| Crystal | Case | Theory | Remark | Half the slab's total excess 2D stress along the 7.17 Å lattice vector (tensile positive) [N/m] | Half the slab's total excess 2D stress perpendicular to the 7.17 Å lattice vector (tensile positive) [N/m] | Magnitude of the excess shear stress per face along the 7.17 Å cell edge [N/m] |
|---|---|---|---|---|---|---|
| free-standing (111) slab of polar orthorhombic (Pca21) ZrO₂ with 5 cation layers | polar c axis, 1×2 supercell, 1 F⁻ adsorbed on the positive surface and as many O replaced by F on the negative surface per 92 Å² cell | r²SCAN+rVV10 | not checked against measurements; includes the effect of the field from its faces' net charge | 3.24 | 2.79 | 0.01 |